Calculated properties

We ran LAK ΔSCF on r2SCAN geometries on an O atom (of a hydroxyl; neighbours Zn at 1.92 Å (which has 4 O), Zn at 2.01 Å (4 O), In at 2.45 Å (6 O); H at 0.988 Å; 0.99 Å from the defect) at interstitial H (charge +1; as a hydroxyl; nearest metals Zn at 2.3 Å, Zn at 2.5 Å, Ga at 2.5 Å, In at 2.9 Å and Ga at 3.0 Å) in amorphous 1:1:2 indium-gallium-zinc oxide (remark: a learned potential made the glass; without the cell's charged background, about 0.2 eV higher per unit of positive charge) and found that its O 1s core-level shift (CLS) from the mean O binding energy in the pristine film is 1.24 eV.
We ran r2SCAN ΔSCF on an O atom (neighbours Zn at 1.92 Å (which has 3 O), In at 2.10 Å (5 O), In at 2.12 Å (6 O); 2.68 Å from the defect) at interstitial H (charge -1; as H on metal; nearest metals Zn at 1.7 Å, Zn at 1.7 Å, In at 2.5 Å, Ga at 3.0 Å and Zn at 3.2 Å) in amorphous 2:1:1 indium-gallium-zinc oxide (remark: not checked against measurements; a learned potential made the glass; usually not the lowest form at this charge; without the cell's charged background, about 0.2 eV higher per unit of positive charge) and found that its O 1s core-level shift (CLS) from the mean O binding energy in the pristine film is -0.69 eV.
We ran r2SCAN ΔSCF on a pair made of tin on the gallium site and a gallium vacancy defect in InGaZnO4 (P2/m) (Ga and Zn ordered in rows, charge -2, atom: O with 2 Zn at 1.91 Å and 1 Sn at 1.98 Å, 2.0 Å from the defect) (remark: such values missed their lab check) and found that its O 1s core-level shift relative to the same site in the perfect crystal is -1.13 eV, its O 1s core-level shift with respect to the site-averaged pristine bulk value is -1.06 eV, its O 1s BE shift due to initial-state effects, relative to the same lattice site in the pristine bulk is -1.13 eV and its final-state relaxation contribution to the O 1s BE shift from the perfect-lattice value at the same site is 0.00 eV.
We ran HSE06 ΔSCF on an O atom (bonded to 1 H at 0.97 Å and 3 Hf at 2.15 to 2.33 Å; bonded to the added H; 4.4 Å into the amorphous HfO2 from the interface) at interstitial H (charge +1; 4.6 Å into the amorphous HfO2 from the interface) in a stack of amorphous HfO2 on amorphous SiO2 (remark: atoms' shifts narrowly missed their lab check; one small model of the interface) and found that its ΔBE(O 1s) vs. the interior mean of defect-free amorphous HfO2 is 2.06 eV.
We ran PBEsol ΔSCF on r2SCAN geometries on beryllium on the hafnium site in monoclinic HfO2 (P21/c) (charge -2, atom: O with 3 Hf at 2.07 to 2.13 Å, 2.3 Å from the defect) (remark: such values missed their lab check) and found that its O 1s core-level shift relative to the same site in the perfect crystal is -1.11 eV and its O 1s core-level shift with respect to the site-averaged pristine bulk value is -0.87 eV.
We ran LAK ΔSCF on r2SCAN geometries on an O atom (neighbours In at 2.15 Å (which has 5 O), In at 2.15 Å (5 O), In at 2.18 Å (5 O), In at 2.41 Å (5 O)) in am-In2O3 (defect-free, quenched sample 2) (remark: not checked against measurements; a learned potential made the glass) and found that its O 1s core-level shift (CLS) from the mean O binding energy in the pristine film is 0.03 eV.
We ran HSE06 ΔSCF on r2SCAN+rVV10 geometries on an O atom (in CO2; bonded to C, and to Si of the surface) of reacted CO2 (inserted into a surface Ge-Si bond) on Si0.5Ge0.5(100) surface with OH bound to the Si atom and H to the Ge atom of each dimer, on alternating sides of the row (coverage 0.82 per nm²) (remark: not checked against measurements; one random arrangement of the alloy; other products may be lower) and found that its O 1s core-level shift (CLS) from the line of O bound to C in gas-phase CO2 is -4.82 eV.
When an O atom (neighbours Ga at 1.84 Å (which has 4 O), Zn at 2.14 Å (6 O), In at 2.27 Å (5 O), In at 2.31 Å (6 O); 3.29 Å from the defect) at an O vacancy (charge +2; the missing O was bonded to 2 In, 1 Ga and 1 Zn; nearest metals Zn at 2.5 Å, In at 2.8 Å, Ga at 2.8 Å, In at 3.3 Å and In at 3.5 Å) in amorphous 3:2:1 indium-gallium-zinc oxide is calculated with r2SCAN ΔSCF (remark: not checked against measurements; a learned potential made the glass; includes a lasting rearrangement of the glass; without the cell's charged background, about 0.2 eV higher per unit of positive charge), the O 1s core-level shift (CLS) from the mean O binding energy in the pristine film is 0.22 eV.
When an O atom (bonded to 4 Hf at 2.09 to 2.55 Å and 1 Ti at 2.42 Å; 2.4 Å into the amorphous HfO2 from the electrode's outer plane) in a stack of Ti3AlC(001)/a-HfO2/Ti3AlC(001) stack is calculated with r2SCAN ΔSCF (remark: atoms' shifts narrowly missed their lab check; one small model of the interface; the stack's own moments are left out; the shift's zero is unsure by a few tenths of an eV), the O 1s CLS vs. mean BE in a-HfO2 at 3–5.5 Å from the metal is 0.75 eV.
When an O atom (neighbours Ga at 1.85 Å (which has 4 O), Zn at 1.90 Å (4 O), Ga at 1.90 Å (4 O)) in amorphous 1:3:6 indium-gallium-zinc oxide (defect-free, quenched sample 4) is calculated with r2SCAN ΔSCF (remark: not checked against measurements; a learned potential made the glass), the O 1s core-level shift (CLS) from the mean O binding energy in the pristine film is 0.51 eV.
We ran PBEsol ΔSCF on r2SCAN geometries on an O atom (bonded to 3 Hf at 2.01 to 2.36 Å; 2.8 Å from the defect's centre; 4.3 Å into the amorphous HfO2 from the electrode's outer plane) at C on O's site (2.1 Å into the amorphous HfO2 from the electrode's outer plane) in a stack of a-HfO2 and a-SiO2 between two TiN(001) electrodes (+1.7 O/nm²) (remark: atoms' shifts narrowly missed their lab check; one small model of the interface; includes a wider rearrangement of the stack; the shift's zero is unsure by a few tenths of an eV) and found that its shift in the oxygen 1s core-electron binding energy from its mean between 3 and 5.5 Å from the metal in defect-free amorphous HfO2 is -0.27 eV, its initial-state part of the O 1s XPS chemical shift, measured from the mean line position 3–5.5 Å away from the metal in amorphous HfO2 with the defect absent is -0.13 eV and its final-state contribution to the O 1s core-level shift relative to the average line 3 to 5.5 Å from the metal in defect-free amorphous HfO2 is -0.14 eV.
When an O atom (bonded to 1 H at 0.97 Å and 3 Al at 1.98 to 2.10 Å; bonded to the added H; 1.7 Å into the amorphous Al2O3 from the interface) at an O vacancy with added 2 H (charge +4; 0.1 Å into the amorphous InGaZn4O7 from the interface) in a stack of amorphous Al2O3 on amorphous InGaZn4O7 is calculated with r2SCAN ΔSCF on HSE06 geometries (remark: atoms' shifts narrowly missed their lab check; one small model of the interface; includes a wider rearrangement of the stack; the passivant doesn't stay bonded at the defect), the ΔBE (O 1s, same atom, with defect minus without) is 3.93 eV.